{"formula": "MgScAg10", "sg": "Imm2", "xc": "DFT (r2SCAN)", "average bond length from Mg to its 12 closest atoms [angstrom]": 2.914}
{"formula": "MgSc3Ru2Ir2Zn4", "sg": "Cm", "xc": "DFT (r2SCAN)", "average bond length from Mg to its 12 closest atoms [angstrom]": 2.854, "average bond length from Sc to its 12 closest atoms [angstrom]": 2.858}